First-principles data

- C15 LuFe2: HSEsol E_form 0.06 eV atom⁻¹
- chalcopyrite-type zinc germanium phosphide: PBE0 E_form -0.29 eV atom⁻¹ [experiment: formation enthalpy = -96.7 kJ/mol]
- rutile nickel fluoride (space group P42/mnm): revTPSS E_form -1.69 eV atom⁻¹ [experiment: formation enthalpy = -2.306 eV/atom (rutile)]
- Mg3Sb2 (magnesium antimonide) (space group P-3m1): vdW-DF2 E_form -0.41 eV atom⁻¹ [experiment: formation enthalpy = -71.7 kcal/mol, or -0.622 eV/atom (298 K)]